With HSE06 (partly with r2SCAN force constants) + T-matrix and Boltzmann transport, we obtain for an Al dopant on a Ge site in zinc blende Ge0.5Si0.5 (ordered structure, -1 charge state, electron-phonon scattering neglected) (remark: the same calculation in r2SCAN missed its lab check on dopants that give free carriers; the real, disordered material conducts heat much less well) a lattice thermal conductivity at 300 K (1e17 defects/cm³) of 133 W/(m K), a lattice thermal conductivity at 300 K (1e18 defects/cm³) of 132 W/(m K), a lattice thermal conductivity at 300 K (1e19 defects/cm³) of 126 W/(m K), a lattice thermal conductivity at 300 K (1e20 defects/cm³) of 89.6 W/(m K) and a lattice thermal conductivity at 300 K (1e21 defects/cm³) of 36.3 W/(m K).
Calculations on CHNH* → HCN* + H* on the Mo/Si-terminated (110) surface of tetragonal MoSi2 with harmonic transition-state theory on optB88-vdW//rev-vdW-DF2 (remark: the same calculation in rev-vdW-DF2 missed its lab check on barriers) yield a log10 of the forward rate constant in s⁻¹ (200 °C) of 0.6, a log10 of the forward rate constant in s⁻¹ (300 °C) of 2.9, a log10 of the forward rate constant in s⁻¹ (400 °C) of 4.5 and a log10 of the backward rate constant in s⁻¹ (300 °C, per site at unit coverages) of 3.4.